{"formula": "ZnCrP2O7", "sg": "P21/c, #14", "xc": "r2SCAN+U", "largest spin moment within a sphere [μB]": 3.12, "best other order less best altermagnet [meV per magnetic atom]": -1.1}
{"formula": "Y2TaRuSi2", "sg": "P-4m2, #115", "xc": "r2SCAN", "largest spin moment within a sphere [μB]": 0.17}
{"formula": "Sc3In2Al", "sg": "P4/mmm", "xc": "r2SCAN", "largest spin moment within a sphere [μB]": 0.42}
{"formula": "NbCoB2", "sg": "Pnma, #62", "xc": "r2SCAN", "largest spin moment within a sphere [μB]": 1.12, "mean spin splitting in the top 1 eV of filled states [eV]": 0.050, "mean spin splitting in the bottom 1 eV of empty states [eV]": 0.057}